{"compound": "N3TaTi2", "space_group": "#71", "method": "r2SCAN+D3(BJ)-ATM", "DOS within ~0.2 eV of EF [states/eV per atom]": 0.406}
{"compound": "AgAlS2 (silver thioaluminate)", "space_group": "#33", "method": "HSE", "highest Γ-point phonon frequency of the simulation cell [cm^-1]": 463.7}
{"compound": "Ag4Zn", "space_group": "#71", "method": "PET-MAD-S 1.6 (machine-learned potential)", "lowest zone-center optical phonon frequency (negative if imaginary) [cm^-1]": 49.19}
{"compound": "Ba4Cl5Sb", "space_group": "#71", "method": "GGA-PBEsol", "lowest zone-center optical phonon frequency (negative if imaginary) [cm^-1]": 40.37}
{"compound": "Ba3CaTa2O9", "space_group": "P-3m1", "system": "+3% shear strain between [1-100] and [11-20]", "method": "HSE", "calculated bandgap energy [eV]": 4.79}
{"compound": "Ag2Pd2Sc", "space_group": "#12", "method": "PET-MAD-S 1.6 (machine-learned potential)", "lowest zone-center optical phonon frequency (negative if imaginary) [cm^-1]": 104.1}
{"compound": "MgO (magnesium monoxide)", "space_group": "#156", "method": "r²SCAN", "unit-cell parameter a [angstrom]": 3.256, "c-axis length [angstrom]": 15.49, "density [g/cm^3]": 2.824, "mean NN distance [angstrom]": 1.973, "experiment": "MgO (periclase, Fm-3m): density 3.584 g/cm³ (single crystal, 298 K)"}
{"compound": "Li2AgAuTiS4", "space_group": "I222", "method": "GGA-PBEsol", "volume per atom [Å3/atom]": 20.1}
{"compound": "zinc-blende ZnSe", "space_group": "F-43m", "system": "+4.5% uniaxial strain along [110]", "method": "HSE", "calculated bandgap energy [eV]": 2.23, "experiment": "unstrained ZnSe (F-43m): band gap 2.7 eV (bulk)"}
{"compound": "Cs2P2Si", "space_group": "#72", "system": "with the lattice vectors of Cs2GeP2", "method": "r²SCAN", "remark": "without LO-TO splitting", "highest-frequency Γ mode without LO–TO splitting [cm^-1]": 447}
{"compound": "CSi2Ta2Y", "space_group": "#123", "method": "PBEsol+SOC", "heat of formation [eV per atom]": -0.59}
{"compound": "FrI4Rb3", "space_group": "#65", "method": "PET-MAD-S 1.6 (machine-learned potential)", "heat of formation [eV per atom]": -1.84}